Calculated properties

[HSE06 (partly with r2SCAN force constants) + T-matrix and Boltzmann transport] cubic boron nitride, Zn incorporated on the B sublattice, 1E20 defects/cc, defect charge -1, free-carrier scattering off (remark: the same calculation in r2SCAN missed its lab check on dopants that give free carriers): average inverse relaxation time for phonon-defect scattering at 3 THz (mass term only) = 0.50 ns⁻¹, average inverse relaxation time for phonon-defect scattering at 4 THz (mass term only) = 1.9 ns⁻¹, average inverse relaxation time for phonon-defect scattering at 6 THz (mass term only) = 20 ns⁻¹, average inverse relaxation time for phonon-defect scattering at 8 THz (mass term only) = 240 ns⁻¹, average inverse relaxation time for phonon-defect scattering at 12 THz (mass term only) = 130 ns⁻¹, average inverse relaxation time for phonon-defect scattering at 16 THz (mass term only) = 67 ns⁻¹
[r2SCAN+rVV10] fluorine adatom on a clean copper (100) surface, θ = 0.99 nm⁻² (remark: this method missed its lab check): adsorbate binding energy E_b (more negative = stronger binding) = -4.21 eV, adsorption energy relative to ½ F2 = -3.34 eV
[LAK on r2SCAN geometries] a-InGaZnO4 at a low density of 5.53 g/cm³, O vacancy (charge +1; the missing O was bonded to 1 In, 1 Ga and 2 Zn; nearest metals Ga at 1.8 Å, Zn at 2.0 Å, In at 2.3 Å, Zn at 2.6 Å and Ga at 3.5 Å) (remark: not checked against measurements; a learned potential made the glass; this form is never the stable one in HSE06): overall ESR hyperfine broadening from In, Ga and H nuclei (standard deviation σ) = 49.9 mT, standard deviation of the complete electron paramagnetic resonance line shape from hyperfine coupling to all indium, gallium and hydrogen nuclei but the single largest contributor = 35.4 mT, spin delocalization (participation ratio, fraction of the ~170-atom cell) = 0.077
[r2SCAN] wurtzite GaN with Zn on 16.7% of the cation sites and Hf on 16.7% of the cation sites, (0001) film at -2% biaxial strain, one quasi-random Ga32Zn8Hf8N48 cell (remark: not checked against measurements): longitudinal bulk acoustic wave velocity along the c axis, open circuit = 6.80 km s⁻¹